Calculated properties

According to PBEsol, Cl at the Σ7 symmetric tilt GB with (321) boundary plane and [$\bar{1}$11] rotation axis in fcc Ir (area per solute atom of 0.83 nm²) (remark: the same calculation in r2SCAN missed its lab check) has a lowest segregation energy, referenced to a substitutional site in bulk Ir (negative values favour segregation) of -2.19 eV.